Calculated properties

The molybdenum self-interstitial in ordered W0.5Mo0.5S2 [Cmm2] was studied in r²SCAN+rVV10 with HSE06 band edges, where its unpaired-spin count for q = +2 equals 0.00, its unpaired-spin count for q = +1 equals 1, its unpaired-spin count for q = 0 equals 0.00 and its unpaired-spin count for q = -1 equals 1.
The (010) surface of platinum(IV) pyrophosphate [P21/c] (half a layer of Pt termination above O) was studied in DFT (r2SCAN), where its avg. surface energy γs equals 1.23 J/m^2 and its mean tensile surface stress averaged over in-plane directions equals -0.2 N/m.
The (20-1) surface of Ni5Sb2 [C2/m] (NiSb termination above Ni3Sb) was studied in DFT (r2SCAN), where its displacement of surface antimony atoms away from the middle of the slab equals -0.04 angstrom and its displacement of surface nickel atoms away from the middle of the slab equals -0.26 angstrom.
A lithium dopant on a zinc site in ordered Mg0.8Zn0.2O [C2/m] (growth conditions giving the lowest defect formation energy) was studied in r²SCAN with HSE06 band edges (remark: further charges may be stable), where its formation energy at the VBM for charge state 0 equals 1.15 eV and its formation energy at the VBM for charge state -1 equals 1.93 eV.
Within hybrid DFT (HSE06), the (112) surface of CuInSiS4 [I-4] (2 S termination above S, from the bulk band edges) is found to have a CBM depth below vacuum of 4.38 eV.
The (110) surface of cupric tungstate [P-1] (O termination above WO, from the bulk band edges) was studied in DFT (r2SCAN), where its CBM depth below vacuum equals 6.09 eV.
Within DFT (r2SCAN), a self-trapped electron in rock-salt CdS [Fm-3m] (remark: no self-trapped carrier was found) is found to have an E_trap of 0.00 eV.
The (13-3) surface of Zn3Se2S [Cc] (Zn3Se2S termination above Zn3Se2S, from the bulk band edges) was studied in hybrid DFT (HSE06), where its CBM depth below vacuum equals 3.74 eV.